- a single Nb adatom at a close-packed step of W(110): r2SCAN+rVV10 (remark: the slab's magnetism may be an artefact) first-neighbour W distance at the step foot 2.52 Å, atoms-in-molecules (Bader) charge at the step foot 0.47 e, magnitude of the Hirshfeld spin moment at the step's foot 0.00 μ_B